Calculated properties

- a Si vacancy with N in place of C beside it near the interface of nitrided SiO2 on the polar faces of 4H-SiC, 3.2 Å into the 4H-SiC from interface 1, the Si face, (0001), of 4H-SiC against nitrided SiO2: HSE06 (remark: one site in one model; the defect moves or rebonds away from this site; includes a wider rearrangement of the stack; its rebonding leaves an atom further out short of a bond; this method missed its lab check) thermodynamic charge-state transition energy (+3/+2) measured from the valence band top of 4H-SiC 0.36 eV, thermodynamic charge-state transition energy (+2/+1) measured from the valence band top of 4H-SiC 0.46 eV